DFT (PBE) gives Ru3RhAl4 [Im-3m] (remark: without LO-TO splitting) a highest optical phonon frequency at Γ of 349 cm⁻¹.